amorphous indium-zinc oxide (1:1 In:Zn), Zn atom (bonded to 5 O at 1.98 to 2.30 Å), no defects, quench #2
functional: LAK on r²SCAN geometries
remark: such values missed their lab check; a learned potential made the glass; the sign means little, as η is near 1
quadrupole coupling C_Q of ⁶⁷Zn: -15.0 MHz

tetragonal (P42/nmc) ZrO2 with Lu on 18.8% of the cation sites and compensating vacancies on 4.69% of the O sites, stress-free, one quasi-random Zr26Lu6O61 cell
functional: r²SCAN+rVV10
remark: nearer to cubic than to tetragonal
volume per cation site: 33.68 Å³

TiAl (P4/mmm), interstitial C, most stable site, C next to 2 Al and 4 Ti, C taken from CH4 with release of H2
functional: r2SCAN
remark: not checked against measurements; run without spin, though r2SCAN would give the crystal moments
solution energy (without zero-point energy): 0.57 eV
solution energy (with zero-point energy): 0.02 eV

ZnInGaO4 (R3m), P on O's site, ordered model, (3 Ga + 1 Zn)-coordinated O site, charge -1, no free-carrier scattering, averaged over directions
functional: PBEsol (partly with r²SCAN force constants) + T-matrix and Boltzmann transport
remark: the same calculation in r2SCAN missed its lab check on dopants that give free carriers; the defect's scattering is probably a little low; the real, disordered material conducts heat much less well
threshold defect concentration (lowering the lattice thermal conductivity at 300 K by 10%): 1.4e+19 cm⁻³
threshold defect concentration (lowering the lattice thermal conductivity at 300 K by 50%): 3.5e+20 cm⁻³

Ru(0001) (clean surface), reaction HfCl4 → HfCl3* + Cl* at a full inhibitor layer of trimethylamine (bound by NMe3 → C3H8N* + ½ H2; 3.2 per nm²), less one molecule per cell,, 10 Pa gas pressure, 1.57 nm² cell
functional: transition-state theory on rev-vdW-DF2//r²SCAN+rVV10
remark: not checked against measurements; the product can fall back, so it assumes a further step that takes 1 s; with estimated vibrations
log10 of the net rate per site in s⁻¹, ignoring competing reactions (150 °C): -1.8
log10 of the net rate per site in s⁻¹, ignoring competing reactions (250 °C): -1.3
log10 of the net rate per site in s⁻¹, ignoring competing reactions (350 °C): -1.0

hydroxylated α-Al2O3 (0001) facet with bridge-bonded OH at a surface concentration of 15.3/nm², O atom (bonded to C and Ti; accepting 2 H bonds from O; one of 4 alike) of intact adsorbed Ti(OiPr)4, surface concentration Γ = 0.73 nm⁻²
functional: r²SCAN on r²SCAN+rVV10 geometries
Bader charge of O (ground state): -1.17 e
Bader charge of O (with the core hole, counting its charge): -0.71 e
adsorbate's gain of Bader electrons with the core hole (which overstates the charge transfer): 0.11
range of the initial-state O 1s shifts over the like atoms (highest less lowest): 0.43 eV

Sc-substituted GaN in the zinc blende structure, with a Sc cation site fraction of 50%, stress-free, Ga24Sc24N48 SQS supercell, one configuration
functional: r2SCAN
remark: not checked against measurements
energy relative to the wurtzite phase: 96.1 meV per formula unit

YAG (Y3Al5O12), Cu_{i} defect
functional: HSE06
remark: a lower state may be missing; this method missed its lab check on levels
zero phonon line (electron capture at charge +2): 4.20 eV
relaxation energy (electron capture at charge +2): 1.66 eV
mean phonon energy (electron capture at charge +2): 61 meV
classical barrier to nonradiative capture (electron capture at charge +2): 0.96 eV
emission peak if radiative (electron capture at charge +2): 2.53 eV
emission width at 300 K (electron capture at charge +2): 0.83 eV

NiAl (Pm-3m), in biaxial tension in (111), equal strains in the plane, free along its normal
functional: PBEsol
mean in-plane true stress (at 0.8% biaxial strain): 2.98 GPa
mean in-plane true stress (at 2% biaxial strain): 7.10 GPa
mean in-plane true stress (at 4% biaxial strain): 13.0 GPa
mean in-plane true stress (at 6% biaxial strain): 17.9 GPa
mean in-plane true stress (at 8% biaxial strain): 21.8 GPa

atomic Cl adsorbed on hydroxylated monoclinic HfO2(-111), with 2.3 terminal OH and 2.3 bridging OH per nm², at an adsorbate coverage of 0.76 per square nanometre
functional: ωB97M-V//r²SCAN+rVV10
remark: not checked against measurements
adsorption energy (negative if bound): -0.91 eV
adsorption energy (against half a free Cl2 molecule): 0.34 eV

Ag (No. 225), Co_{Ag} defect
functional: PBEsol + defect scattering theory
remark: the functionals differ widely
residual resistivity in the dilute limit: 6.10 μΩ cm per at.%

4H-SiC (No. 186), Mg_{C} defect, 4H, C k site, neutral charge state, off-site Mg (interstitial–vacancy-like), defect concentration 1×10²⁰ cm⁻³
functional: PBEsol (partly with r²SCAN force constants) + T-matrix and Boltzmann transport
remark: the same calculation in r2SCAN missed its lab check; from a small supercell, whose images affect the defect strongly
mean phonon-defect scattering rate (2 THz): 0.95 ns⁻¹
mean phonon-defect scattering rate (3 THz): 6.6 ns⁻¹
mean phonon-defect scattering rate (4 THz): 39 ns⁻¹
mean phonon-defect scattering rate (6 THz): 220 ns⁻¹
mean phonon-defect scattering rate (8 THz): 210 ns⁻¹
mean phonon-defect scattering rate (12 THz): 220 ns⁻¹

otherwise Cl-saturated Si(001)(2×1), reaction SiH3CH3(g) → SiH2CH3* + H* (dissociative adsorption) at the two atoms of one dimer (bare Si and bare Si), 2.36 nm² surface cell
functional: r²SCAN+rVV10
length of the new Si-Si bond in the product: 2.37 Å
length of the new H-Si bond in the product: 1.49 Å

clean Al(111) surface after uptake of 7.3 Cl atoms/nm², removal of one surface atom as AlCl(g), 0.83 nm² surface cell
functional: rev-vdW-DF2//r²SCAN+rVV10
remark: not checked against measurements; a rebuilt layer, which a real surface needn't reach; an upper bound
removal energy (at the easiest site found, with any ligands taken from the surface): 2.01 eV

ZnO (P63mc), Na on Zn's site at the inversion domain boundary of the type IDB* on (10-10), charge -1
functional: r2SCAN
Bader charge of Na (on the site nearest the fault plane): 0.86 e
distance from Na to its nearest atom (on the site nearest the fault plane): 2.159 Å
Bader charge of Na (far from the fault): 0.86 e
distance from Na to its nearest atom (far from the fault): 2.176 Å

amorphous phase of In-Ga-Zn-O with 3:1:2 cation stoichiometry, O atom (bonded to 2 In and 2 Zn; 3.15 Å from the defect) at interstitial H (charge +1; as a hydroxyl; nearest metals Zn at 2.4 Å, In at 2.7 Å, In at 2.7 Å, In at 2.7 Å and Ga at 3.4 Å)
functional: LAK on r²SCAN geometries
remark: such values missed their lab check; a learned potential made the glass
quadrupole coupling C_Q of ¹⁷O: -1.42 MHz

non-crystalline ZrO2 layer over a non-crystalline Al2O3 underlayer, Zr atom (bonded to 6 O at 2.00 to 2.30 Å; 2.5 Å from the defect's centre; 5.0 Å into the amorphous ZrO2 from the interface) at an O vacancy (charge +2; 3.1 Å into the amorphous ZrO2 from the interface) in a stack
functional: PBEsol ΔSCF on HSE06 geometries
remark: atoms' shifts narrowly missed their lab check; one small model of the interface; includes a wider rearrangement of the stack
core-level Zr 3d binding-energy shift (relative to the mean line inside the amorphous ZrO2 without the defect): 0.24 eV
initial-state part of the Zr 3d shift (relative to the mean line inside the amorphous ZrO2 without the defect): 0.23 eV
final-state (screening) part of the Zr 3d shift (relative to the mean line inside the amorphous ZrO2 without the defect): 0.01 eV

α-quartz SiO2 (No. 154), Zr_{Si}-V_{O}, charge -1, spin 1/2, about C1 symmetry, nucleus: Si with 3 O at 1.68 Å, 2.66 Å from the atom with the most spin
functional: HSE06
net spin on the atom (in its Voronoi cell): 0.120 electrons
net s spin on the atom (in its PAW sphere): -0.008 electrons
net p spin on the atom (in its PAW sphere): 0.009 electrons
net d spin on the atom (in its PAW sphere): 0.012 electrons

gaseous guan, name: the neutral radical of the N,N'-diisopropyl-2-dimethylamidoguanidinato ligand
functional: ωB97X-D3(BJ)
shortest C-H bond length: 1.097 Å
longest C-H bond length: 1.106 Å
shortest C-C bond length: 1.528 Å
longest C-C bond length: 1.533 Å
shortest C-N bond length: 1.323 Å
longest C-N bond length: 1.460 Å

amorphous In-Ga-Zn oxide (In:Ga:Zn = 1:2:1), O atom (neighbours Ga at 1.84 Å (which has 4 O), Ga at 1.90 Å (4 O), In at 2.13 Å (5 O); 3.38 Å from the defect) at an O vacancy holding one H (charge -1; as H on metal; the missing O was bonded to 3 In and 1 Ga; nearest metals Ga at 2.3 Å, In at 2.3 Å, In at 2.4 Å, In at 2.5 Å and Zn at 3.1 Å)
functional: r2SCAN
remark: not checked against measurements; a learned potential made the glass; it may ionize in a larger cell; metals trap two of the electrons, and in HSE06 such forms are almost never as stable as charge +1; includes a lasting rearrangement of the glass; without the cell's charged background, about 0.2 eV higher per unit of positive charge; with the core hole its sign may differ
initial-state O 1s binding-energy shift (relative to its element's mean in the defect-free film): 0.02 eV
initial-state O 1s binding-energy shift (relative to the same atom without the defect): -0.66 eV

amorphous In2O3, H atom (neighbours In at 1.93 Å (which has 5 O), In at 2.00 Å (5 O), In at 2.41 Å (5 O); nearest O at 2.78 and 2.80 Å) at an O vacancy holding two H (charge +2; as one H on metal and a hydroxyl; the missing O was bonded to 4 In; nearest metals In at 1.9 Å, In at 2.2 Å, In at 2.3 Å, In at 2.5 Å and In at 3.7 Å)
functional: r2SCAN
remark: such values missed their lab check, which had only other elements; a learned potential made the glass
quadrupole coupling C_Q of ²H: 0.052 MHz
field-gradient asymmetry η: 0.20

zircon-type ZrSiO4, Cl_{O}-V_{O}, at the energy minimum of the migration path
functional: PBEsol
remark: not checked against measurements
lowest principal value of the elastic dipole (positive if it expands the crystal) (charge +3, Fermi level at the valence band top): 4.2 eV
middle principal value of the elastic dipole (positive if it expands the crystal) (charge +3, Fermi level at the valence band top): 14.3 eV
highest principal value of the elastic dipole (positive if it expands the crystal) (charge +3, Fermi level at the valence band top): 20.2 eV

Al(N(CH3)2)* → Al* + N(CH3)2* on the Mo(111) surface
functional: harmonic transition-state theory on r²SCAN+rVV10//rev-vdW-DF2
remark: the same calculation in rev-vdW-DF2 missed its lab check on barriers
log10 of the forward rate constant in s⁻¹ (200 °C): 8.4
log10 of the forward rate constant in s⁻¹ (300 °C): 9.3
log10 of the forward rate constant in s⁻¹ (400 °C): 9.9
log10 of the backward rate constant in s⁻¹ (300 °C, per site at unit coverages): 7.4

CH2N on Co/Si-terminated CoSi(100)
functional: optB88-vdW//rev-vdW-DF2
remark: the same calculation in rev-vdW-DF2 missed its lab check
formation energy (against CH4(g), NH3(g) and H2(g)): 1.13 eV